| crystal | symmetry | functional | result |
|---|---|---|---|
| NaY₂GaSe₄ | C2/m | r²SCAN+rVV10 | energy of formation -1.70 eV per atom |
| ScGa₂AlO₆ | Pna2₁ | HSE | theoretical band gap 5.59 eV |